DFT results

1. polar orthorhombic (Pca21) Hf0.5Zr0.5O2 with Mg on 6.25% of the cation sites and compensating vacancies on 3.12% of the O sites, stress-free, one quasi-random Hf15Zr15Mg2O62 cell, single domain, axis 1 the long one and 3 along the polarization as counted from fluorite: r2SCAN+rVV10 (remark: not checked against measurements) piezoelectric tensor element e33 -0.79 C/m², piezoelectric tensor element e31 -0.64 C/m², piezoelectric tensor element e32 -1.15 C/m², piezoelectric tensor element e15 0.01 C/m², piezoelectric tensor element e24 0.72 C/m²